According to HSE06 on r2SCAN geometries, α-phase Ga2O3 (space group R-3c) with 3.12% of the Ga atoms replaced by Mo (1.3×10²¹ cm⁻³) (neutral dopants in a periodic supercell, undoped r2SCAN lattice parameters, without SOC) (remark: not checked against measurements) has a calculated average energy of the spin-majority Mo d gap state, referenced to the valence-band maximum of 2.76 eV, a calculated onset of the majority-spin Mo d-derived gap states above the VBM of 2.70 eV, a calculated upper band edge of the in-gap Mo d level (majority spin) above the VB edge of 2.84 eV, an occupation of the in-gap Mo d level in the majority-spin channel of 100 % and a localisation on the Mo atom of the majority-spin in-gap Mo d band of 78 %. At the hybrid DFT (HSE06) level, the C(O)–Ca(Al) center in α-alumina (spin-1 center in the -1 charge state, symmetry close to C1) (remark: such values missed their lab check; not corrected for spin contamination; values under 150 MHz may be the supercell's) shows a DSS of 22057 MHz and a magnitude of the transverse zero-field splitting from dipolar spin-spin coupling alone of 96 MHz. According to r2SCAN-D4//ωB97X-D3(BJ), the gas-phase protolysis Zn(C2H5)2 + H2O2 → Zn(C2H5)(OOH) + C2H6 (remark: the same calculation in ωB97M-V missed its lab check on activation energies) has a ΔH‡(298 K) relative to separated reactants on the singlet surface of 30.7 kJ/mol. According to PBEsol ΔSCF on r2SCAN+rVV10 geometries, an O atom (in C2F3O2; bonded to C, and to Hf of the surface; one of 2 alike) of reacted CF3COOH (split into C2F3O2 (on Hf) and H (on O)) on pristine monoclinic HfO2(-111) (at a coverage of 0.76/nm²) (remark: its lab check passed, but had no case like this; other products may be lower) has an O 1s binding energy (referenced to the vacuum level of the adsorbate-free surface, calibrated to one measured line) of 537.72 eV and a ΔBE(O 1s) vs. the substrate peak of 2.06 eV.